First-principles data

Compound	Space group	Method	Volume [Å³ per atom]
Co1 Li1 Pd2	No. 225	r2SCAN meta-GGA	13.3